- ScNi₂ (111)/ruthenium (0001), fit 3: r2SCAN+rVV10 work of separation per unit area 4.48 J/m2, minimum distance across the interface d_min 2.36 Å, contact potential difference Φ(film) − Φ(substrate) -0.381 eV
- yttrium dihydride (111)/tungsten carbide (112̄0): r2SCAN+rVV10 work of separation per unit area 2.50 J/m2, minimum distance across the interface d_min 1.89 Å, contact potential difference Φ(film) − Φ(substrate) -1.96 eV
- Pm-3m BaMoO3(100) on Pnma SrNbO3(010): r2SCAN+rVV10 work of separation per unit area 3.26 J/m2, minimum distance across the interface d_min 2.02 Å, contact potential difference Φ(film) − Φ(substrate) 0.816 eV
- SrZn₂P₂ (0001)/molybdenum trioxide (100): r2SCAN+rVV10 work of separation per unit area 0.629 J/m2, minimum distance across the interface d_min 2.13 Å, interface dipole Δ -1.77 eV
- niobium dioxide (100)/c-BN (110): r2SCAN+rVV10 work of separation per unit area 1.11 J/m2, minimum distance across the interface d_min 1.44 Å, interface dipole Δ -1.98 eV
- CdZnTe₂ (100) [zincblende (110)]/Ba₂ZnAs₂ (010): r2SCAN+rVV10 work of separation per unit area 0.506 J/m2, minimum distance across the interface d_min 2.77 Å, interface dipole Δ 1.81 eV
- manganese arsenide (101̄1)/ditungsten carbide (010): r2SCAN+rVV10 work of separation per unit area 3.75 J/m2, minimum distance across the interface d_min 1.99 Å, contact potential difference Φ(film) − Φ(substrate) -1.23 eV
- scandium diboride (101̄1)/copper (111), fit 4: r2SCAN+rVV10 work of separation per unit area 3.08 J/m2, minimum distance across the interface d_min 2.17 Å, contact potential difference Φ(film) − Φ(substrate) -1.14 eV
- vanadium (100)/VTc (100), fit 2: r2SCAN+rVV10 work of separation per unit area 7.48 J/m2, minimum distance across the interface d_min 2.59 Å, contact potential difference Φ(film) − Φ(substrate) -0.183 eV
- Fm-3m Th(100) on Fm-3m ThN(100): r2SCAN+rVV10 work of separation per unit area 2.78 J/m2, minimum distance across the interface d_min 2.54 Å, contact potential difference Φ(film) − Φ(substrate) 0.764 eV
- ruthenium diphosphide (010)/Cu₂CdSnTe₄ (101): r2SCAN+rVV10 work of separation per unit area 1.11 J/m2, minimum distance across the interface d_min 2.20 Å, interface dipole Δ 0.237 eV
- zirconium carbide (100)/Bi₂Al₄O₉ (010): r2SCAN+rVV10 (remark: this method failed a lab check: work of separation) work of separation per unit area 0.447 J/m2
- silica (101) (P4₃2₁2)/calcium hydride (011): r2SCAN+rVV10 work of separation per unit area 2.00 J/m2, minimum distance across the interface d_min 1.47 Å, interface dipole Δ 1.94 eV
- HfGeTe₄ (010)/bismuth sulfide (100): r2SCAN+rVV10 work of separation per unit area 0.392 J/m2, minimum distance across the interface d_min 3.50 Å, interface dipole Δ -0.209 eV
- Cmcm ScSi(010) on Fd-3m LaPt2(110): r2SCAN+rVV10 work of separation per unit area 3.03 J/m2, minimum distance across the interface d_min 2.35 Å, contact potential difference Φ(film) − Φ(substrate) -0.773 eV
- P63/mmc La(0001) on P42/mnm IrO2(110): r2SCAN+rVV10 work of separation per unit area 5.18 J/m2, minimum distance across the interface d_min 2.32 Å, contact potential difference Φ(film) − Φ(substrate) -2.61 eV
- P63/mmc PtSb(10-10) on P43212 Cu2S(100): r2SCAN+rVV10 (remark: this method failed a lab check: work of separation) work of separation per unit area 0.762 J/m2
- indium (101)/δ-MoN-structured molybdenum mononitride (101̄1): r2SCAN+rVV10 interface separation energy 2.13 J/m2, Wad (capped at 2γ_metal) 1.03 J/m2, equilibrium wetting angle θeq 0 °, interface distance d_int 2.15 Å
- indium tantalate (110)/indium phosphide (110): r2SCAN+rVV10 work of separation per unit area 0.668 J/m2, minimum distance across the interface d_min 2.16 Å, interface dipole Δ 0.199 eV
- SrBi₂O₄ (100)/barium stannate (100), fit 2: r2SCAN+rVV10 work of separation per unit area 0.711 J/m2, minimum distance across the interface d_min 2.16 Å, interface dipole Δ -1.03 eV
- AgLaOS (001)/SiGe (110): r2SCAN+rVV10 work of separation per unit area 1.37 J/m2, minimum distance across the interface d_min 2.42 Å, interface dipole Δ -0.691 eV
- antimony (0001)/BaO-terminated cubic perovskite-structured barium zirconate (001): r2SCAN+rVV10 (remark: this method failed a lab check: a work of adhesion's change between two substrates) interface separation energy 0.310 J/m2, Wad (capped at 2γ_metal) 0.310 J/m2
- rubidium iodate (112̄0)/zinc selenide (110): r2SCAN+rVV10 work of separation per unit area 0.367 J/m2, minimum distance across the interface d_min 2.03 Å, interface dipole Δ -0.875 eV
- strontium titanate (110)/dicopper tin trisulfide (010): r2SCAN+rVV10 work of separation per unit area 1.16 J/m2, minimum distance across the interface d_min 2.14 Å, interface dipole Δ -0.824 eV